First-principles data

## CH3 adsorbed on Mo(321) precovered with 1.8 acac per nm², 1.67 nm² cell, acac: acetylacetonate
rev-vdW-DF2 results
remark: this method missed its lab check on clean surfaces; the layer has a lower arrangement that the search missed
adsorbate binding energy (negative = attractive): -2.80 eV

## 4H-SiC [P6_3mc, #186], complex formed by a Mg dopant on a Si site and the C self-interstitial, 4H polytype, charge +1, spin 1/2, on the quasi-cubic site of Si, about Cs symmetry, nucleus: C with 3 C at 1.52 to 1.66 Å and 1 Mg at 1.91 Å, part of the defect and with the most spin
DD-PBE0 on HSE06 geometries results
¹³C isotropic hyperfine parameter a_iso: 170 MHz
b(¹³C) (where A∥ = a + 2b): 53.7 MHz
Voronoi spin population of the atom: 0.501 electrons

## In2O3 (amorphous), O atom (bonded to 4 In; 3.40 Å from the defect) at an O vacancy (charge +2; the missing O was bonded to 4 In; nearest metals In at 2.4 Å, In at 2.4 Å, In at 2.4 Å, In at 2.5 Å and In at 3.1 Å)
r2SCAN results
remark: such values missed their lab check; a learned potential made the glass
C_Q(¹⁷O): -1.32 MHz
ηQ: 0.19

## cassiterite (SnO2), Al dopant on a Sn site, charge -1
r²SCAN + T-matrix results
remark: not checked against measurements; the defect's scattering is probably a little low; a charged defect's resonance can depend on the cell's size
lowest resonance frequency of phonon scattering from scattering phase shifts, sharp and broad resonances alike: 4.6 THz

## a (001) superlattice of rock-salt MgO and ZnO, 2 and 1 cation planes in turn, stress-free, space group I4/mmm
r²SCAN+rVV10 results
remark: not checked against measurements
mean bond distance around Mg: 2.103 angstrom
shortest nearest-neighbour bond length at Mg sites: 2.093 angstrom
effective coordination number (ECoN) of Mg: 6
maximum displacement of magnesium atoms from their ideal sites: 0.01 angstrom
mean bond distance around Zn: 2.114 angstrom
shortest nearest-neighbour bond length at Zn sites: 2.108 angstrom

## bare Rh(111) surface, band of the rock of CH3 bonded to Si (the higher in wavenumber of 2 such; 3 modes per cell) at the reacting site after the step SiMe3(NMe2) → SiMe3* + NMe2*, 1.0 nm² cell
r²SCAN+rVV10 results
remark: such values missed their lab check in r2SCAN+rVV10; the product may have lower forms
lowest harmonic normal-mode frequency within the band: 815 cm-1
highest harmonic normal-mode frequency within the band: 836 cm-1

## IrO2 [P42/mnm], He migration by the interstitial mechanism, at the highest saddle for diffusion in three dimensions, He next to 4 O and 3 Ir
r2SCAN results
lower local-mode energy ħω_⊥ of helium transverse to the path (frozen host): 132 meV
vibrational quantum of He for the higher of two modes orthogonal to the reaction coordinate (rigid host): 141 meV

## nitrided SiO2 on the polar faces of 4H-SiC, O atom (bonded to 3 Si at 1.75 to 1.76 Å; 4.2 Å from the defect's centre; 3.1 Å into the amorphous SiO2 from the interface at the Si face (0001) of 4H-SiC) at an O vacancy (charge +1; spin moment 1 μB; 5.4 Å into the amorphous SiO2 from the interface at the C face (000-1) of 4H-SiC) in a stack
r²SCAN ΔSCF on HSE06 geometries results
remark: atoms' shifts narrowly missed their lab check; one small model of the interface; the mean of any spin-split line; the carrier is trapped on other atoms nearby; not converged with the cell's size
defect-induced shift in the O 1s binding energy of the same atom: 2.65 eV